rev-vdW-DF2 run on Si-terminated NiSi2(111) with 2.6 Si per nm² preadsorbed plus adsorbed atomic H, 1.15 nm² cell finished: sum of net atomic Bader charges over the adsorbate = -0.60 e, adsorbate-induced work function change = -0.01 eV, highest adsorbate normal-mode frequency (harmonic approximation) = 2050 cm^-1
DFT-HSE06 run on Ge monovacancy near the interface between Al2O3 and Ge(001), 0.6 Å into the Ge from interface 1, the upper (001) face of Ge against Al2O3, at a site bonded to 2 Ge + 2 O, Fermi level at the VBM of Ge, against Ge (remark: one site in one model; the defect moves or rebonds away from this site; its rebonding leaves an atom further out short of a bond; not converged with the cell's size; not checked against measurements) finished: formation energy for a defect charge of -3 = 3.05 eV, formation energy for a defect charge of -4 = 3.46 eV
a mean-field microkinetic model on optB88-vdW//rev-vdW-DF2 (worse than guessing on published processes) run on IrCp(cod)/O2 thermal ALD process for Ir on Ir(211), doses: 10 Pa for 2 s then 100 Pa for 10 s, with 5 s purges, cod: 1,5-cyclooctadiene (remark: this model missed its lab check; every site acts as a step edge in the model; the precursor already loosens a ligand as it lands; the model has no sink for the precursor's carbon, so any that stays limits growth; crowding rests on a rough rule; self-limited growth) finished: net growth per cycle (GPC) of Ir at 300 °C = 1.8 atoms/nm²
LAK on r2SCAN geometries run on a-GaZnO (Ga:Zn = 2:1), Ga atom (bonded to 4 O; 3.73 Å from the defect) at an O vacancy (charge +2; the missing O was bonded to 2 Ga and 1 Zn; nearest metals Ga at 1.8 Å, Zn at 2.3 Å, Ga at 2.4 Å, Ga at 3.1 Å and Ga at 3.1 Å) (remark: such values missed their lab check; a learned potential made the glass) finished: ⁷¹Ga quadrupolar coupling constant C_Q = -16.2 MHz
DFT-r2SCAN run on a-InGaZnO (In:Ga:Zn = 1:3:6), O atom (bonded to 1 Ga and 3 Zn; 2.39 Å from the defect) at an O vacancy holding one H (charge -1; as H on metal; the missing O was bonded to 1 In, 1 Ga and 2 Zn; nearest metals Zn at 1.6 Å, Zn at 1.8 Å, Ga at 2.2 Å, In at 2.3 Å and Zn at 2.6 Å) (remark: not checked against measurements; a learned potential made the glass; it may ionize in a larger cell; metals trap two of the electrons, and in HSE06 such forms are almost never as stable as charge +1; without the cell's charged background, about 0.2 eV higher per unit of positive charge; with the core hole its sign may differ) finished: initial-state chemical shift of the O 1s binding energy from its mean in the defect-free film = -0.27 eV, ΔEB(O 1s, initial state) with respect to the same site in the defect-free cell = -0.16 eV
DFT-r2SCAN run on InGaZnO4 (space group No. 10), pair made of an interstitial F atom and an interstitial F atom, with its cations ordered, net spin 0 μB at charge 0 and 1 μB at charge -1, in a metastable form at charge 0 (remark: it has rearranged away from the named sites; one charge is never the lowest (negative U); one vibration describes it poorly; from an extrapolated curve; such values missed their lab check) finished: Huang–Rhys factor S for relaxation in charge state 0 from the geometry of charge state -1 = 21, Huang–Rhys factor S for relaxation in charge state -1 from the geometry of charge state 0 = 100
r2SCAN on HSE06 geometries run on monoclinic ZrO2 (space group No. 14), pair made of N incorporated on the O sublattice and N incorporated on the O sublattice, charge +2, spin 1, on the O site with 3 Zr at a mean 2.09 Å and the O site with 3 Zr at a mean 2.09 Å, about C1 symmetry, nucleus: Zr with 6 O at 2.03 to 2.31 Å and 1 N at 2.35 Å, 3.13 Å from the atom with the most spin (remark: the ground state is unsure) finished: e²qQ/h (⁹¹Zr) = -30.0 MHz, atomic spin population (Voronoi partitioning) = 0.054 electrons
DFT-r2SCAN run on NiSi (space group No. 62), pair of substitutional As on the Si site and off-centre substitutional C on the Ni site, MnP type structure, 96-site supercell, 4.22 Å apart, on lattice sites 3.48 Å apart, sharing no host neighbours, C beside 4 Si and 1 Ni finished: relaxation volume difference ΔΩ_rel (pair minus sum of isolated defects) = -0.1 Å^3, maximum host-atom displacement = 0.53 Å, Bader charge on As = -0.11 e, minimum As-Ni distance = 2.31 Å, off-center displacement of As = 0.05 Å, Bader charge on C = -2.53 e